Simulation summary

[sX-LDA] BaSbO2Cl in Cmcm, (100) surface, 8.7 Å film: VBM depth below vacuum = 6.42 eV
[DFT-LDA] lead disulfide (PbS2), film, in (010) orientation,, ca. 10 Å thick, outermost lead exchanged for tin: VBM depth below vacuum = 4.63 eV
[rev-vdW-DF2] SnMgSi2O6 in R3, no. 146, 2D form, 1 monolayer (remark: doubtful): VBM depth below vacuum = 4.97 eV
[rVV10] SnTiHfS6 in Cm, no. 8, 2D form, 1 monolayer (remark: doubtful): VBM depth below vacuum = 6.58 eV
[PBEsol+D3(BJ)] Sn3S4Se2, neutral Se vacancy defect in a sheet, simulation box of 27 atoms: VBM depth below vacuum = 5.76 eV
[r2SCAN meta-GGA] barium aluminum sulfide (BaAl2S4) in P4/nbm, no. 125, (100) face, 11.5 Å thick film: VBM depth below vacuum = 6.41 eV
[HSE06+D3] Y2GeCl2 in R-3m, sheet, 2 layers: VBM depth below vacuum = 4.48 eV
[DFT (PBEsol)] ordered InP0.5As0.5 in Pca2_1, no. 29, (100) face, 7.3 Å thick film: VBM depth below vacuum = 5.26 eV
[TASK] cadmium(II) sulfide (CdS) in Pmmn, no. 59, (010) face, 6.4 Å thick film: VBM depth below vacuum = 6.11 eV [observed: CdS (P63mc): ionisation energy 7.21 eV]
[HSE06 hybrid DFT] strontium monoxide (SrO) in P6_3/mmc, no. 194, (10-11) face, 11.9 Å thick film: VBM depth below vacuum = 5.25 eV
[rSCAN] ordered MoSe0.5Te1.5 in Cm, no. 8, 2D form, 1 monolayer (remark: doubtful): VBM depth below vacuum = 5.34 eV
[r2SCAN meta-GGA] Ga4InN2As3 in R3m, no. 160, (11-20) face, 3.7 Å thick film: VBM depth below vacuum = 5.67 eV